First-principles data

- Ba2BiPaO6 [P2_1/c]: hybrid DFT (HSE06) magnetic moment 0.0 Bohr magnetons per atom
- VOs [Pm-3m]: DFT (r2SCAN) attenuation length at a wavelength of 30.4 nm from time-dependent DFT 16.7 nm, attenuation length at a wavelength of 58.4 nm from time-dependent DFT 5.0 nm, TDDFT reflectance at 30.4 nm 0.61 %, TDDFT reflectance at 58.4 nm 27.6 %
- CsNi2P2 [I4/mmm]: DFT (r2SCAN) crystallographic density D_x 4.95 g/cm³, E_coh 3.93 eV/atom, D(E_F) 0.43 per eV per atom
- LiCaSb [F-43m]: r2SCAN+rVV10 computed band gap 1.8 eV
- LiRaF3 [Pm-3m], gap: HSE06, wavelength: 193, thickness: 500: r2SCAN with independent particles and HSE06's gap, where absorption reaches 1 per μm (remark: 0.47 eV above the gap) optical absorption edge taken at α = 1 μm⁻¹ 9.58 eV
- LiMgPdAl [F-43m]: DFT (r2SCAN) ρ(300 K) 6 μΩ-cm
- W(PO4)N [P4mm]: DFT (r2SCAN) energy relative to the most stable decomposition products 33 meV/atom
- AuBr [P42/ncm]: vdW-DF-cx crystallographic density D_x 8.49 g/cm³, energy relative to the most stable decomposition products 41 meV/atom; vs observed: AuBr (tetragonal): density = 8.2 g/cm³ (298 K)
- Sr2AgReO6 [P2_1/c]: DFT (r2SCAN) heat of formation -2.2 eV/atom
- strontium nitride bromide [R-3m]: r2SCAN with independent particles and HSE06's gap, at long wavelengths IPA birefringence Δn(0) in the static limit 0.023, long-wavelength refractive index (IPA) 2.10
- Zr2S [Pnnm]: r2SCAN+rVV10, for the best-conducting or the mean polarisation (remark: above a zero of ε1 at 4.17 eV that is too damped to count) energy of the lowest-lying plasmon mode for the most conducting or the mean polarization 19.86 eV
- Li2PbGeS4 [I-42m]: DFT (r2SCAN) effective hole mass m_h* along the direction of largest mass 0.93 mₑ, vertical energy spacing from the valence band edge to the next band below 0.81 eV, minimum interband spacing to the next-higher band over near-edge electron states 0.28 eV, smallest separation ΔE_min to the next band for near-edge hole states 0.20 eV, maximum electron or hole effective mass over all directions 0.93 mₑ
- LiPt2In4 [P4/mmm]: DFT (r2SCAN) ρ(300 K) 7 μΩ-cm
- NiHfS2 [P-3m1]: hybrid DFT (HSE06) computed min. direct gap 1.34 eV
- BiAl2Te2 [R-3m]: r2SCAN+D4 average volume per atom 34 Å^3/atom
- BaPd2P2 [P4/mmm]: DFT (PBEsol) crystallographic density D_x 6.87 g/cm³, D(E_F) 0.27 per eV per atom
- NaLiNb2O6 [P-31c]: hybrid DFT (HSE06) computed min. direct gap 5.60 eV
- Cs3GaWO6 [C2], NM calculation: DFT (r2SCAN) heat of formation -2.2 eV/atom
- CaMgPt [Pnma]: DFT (r2SCAN) magnetic moment 0.0 Bohr magnetons per atom
- cubic potassium hexachlorotellurate(IV), gap: HSE06, wavelength: 589, thickness: 500: r2SCAN+rVV10 with independent particles and HSE06's gap, where absorption reaches 1 per μm (remark: by direct transitions alone, 0.31 eV above the indirect gap) optical absorption edge taken at α = 1 μm⁻¹ 3.42 eV
- CuMg2I5 [Cmcm]: r2SCAN+rVV10, averaged at 300 K direction-averaged hole mass 1.61 mₑ
- Li2VO3 [C2/m]: r2SCAN+U average volume per atom 9 Å^3/atom
- Ti7Rh9 [C2/m]: DFT (r2SCAN) crystallographic density D_x 8.96 g/cm³, E_coh 5.92 eV/atom, D(E_F) 0.60 per eV per atom
- ZrFeCo [Imma]: DFT (r2SCAN) max. atomic moment 2.56 μ_B, magnetisation μ_0M 0.75 T, absolute spin polarisation at the Fermi level 14 %, ferromagnetic stabilization energy relative to the lowest competing magnetic order 24 meV per magnetic atom
- LaCu5P3 [Cmcm]: DFT (r2SCAN) magnetic moment 0.0 Bohr magnetons per atom
- Na2MgIn4 [I4/mmm]: phonons alone in PBEsol, at 300 K electronic mean free path ℓ at room temperature 12.2 nm
- LiTaB4 [P6/mmm]: derived from VASP (r2SCAN) and from harmonic phonons (PBEsol) C_V per unit volume at 298 K from PBEsol harmonic phonons 2.79 MJ/(m³·K)
- CaCu2Al2 [I4/mmm], wavelength: 555, thickness: 10: PBEsol, for the best-conducting or the mean polarisation energy of the lowest-lying plasmon mode for the most conducting or the mean polarization 12.81 eV
- Ba5Tl2In3Pb [P-6m2]: DFT (r2SCAN) average volume per atom 37 Å^3/atom
- Na3Br3(ClO2)2 [C2/m]: DFT (r2SCAN) computed band gap 1.8 eV
- Ca2N [P-3m1]: DFT (r2SCAN) ρ(300 K) 9 μΩ-cm
- Cs2S [Fm-3m]: r2SCAN+rVV10 heat of formation -1.3 eV/atom; vs observed: Cs2S (Pnma): formation enthalpy = -360 kJ/mol (298 K)